Calculated properties

1. Mg2SnSe4 (I-42m, no. 121): r2SCAN (remark: without LO-TO splitting) highest zone-center phonon 278 cm⁻¹
2. BiSb3STe5 (Pm, no. 6), uniaxial strain ∥ [001]: +2.4%, transverse dimensions constant: rVV10 (remark: doubtful: differences from other cells or methods may come from unequal k-meshes, smearings or other settings; without LO-TO splitting) highest zone-center phonon 164 cm⁻¹
3. LiCu3TiTe4 (P-43m), +4.5% biaxial strain in the (111) plane: r2SCAN (remark: without LO-TO splitting) highest zone-center phonon 292 cm⁻¹
4. WRuCoCu (Pmmm, no. 47): PBEsol (remark: without LO-TO splitting) highest zone-center phonon 270 cm⁻¹
5. Au2SiSb (R3m): MACE-MPA-0 (machine-learned potential) (remark: without LO-TO splitting) highest zone-center phonon 179 cm⁻¹
6. ordered LaIn0.75Ga0.25 (R-3m, no. 166): r2SCAN (remark: without LO-TO splitting) highest zone-center phonon 131 cm⁻¹
7. Be3ZnS2Se2 (R3m), -4.5% biaxial strain in the (0001) plane: PBEsol (remark: without LO-TO splitting) highest zone-center phonon 641 cm⁻¹
8. B3PAsSb (Imm2, no. 44), external pressure of 9 GPa: PBEsol (remark: without LO-TO splitting) highest zone-center phonon 768 cm⁻¹
9. Ti2RhPtSi2 (P-6m2, no. 187): PBEsol (remark: without LO-TO splitting) highest zone-center phonon 352 cm⁻¹
10. NaHgSbS4 (I-4, no. 82): LDA (remark: without LO-TO splitting) highest zone-center phonon 363 cm⁻¹
11. MoPt2-type CrNi2: r2SCAN (remark: without LO-TO splitting) highest zone-center phonon 288 cm⁻¹
12. Ti2Rh2AsP (P-4m2, no. 115): r2SCAN (remark: without LO-TO splitting) highest zone-center phonon 326 cm⁻¹